Calculated properties

| compound | symmetry | method | result |
|---|---|---|---|
| tetragonal FeNb2O6 | P42/mnm | PBEsol+DMFT | max. long-lived d moment (PM state) 3.833 Bohr magnetons; largest unscreened (instantaneous) d-shell local moment 3.863 Bohr magnetons |
| ZrVSe4 | P2/m | PBEsol+DMFT | max. long-lived d moment (PM state) 1.122 Bohr magnetons; largest unscreened (instantaneous) d-shell local moment 2.035 Bohr magnetons; quasiparticle mass renormalization 1.939 |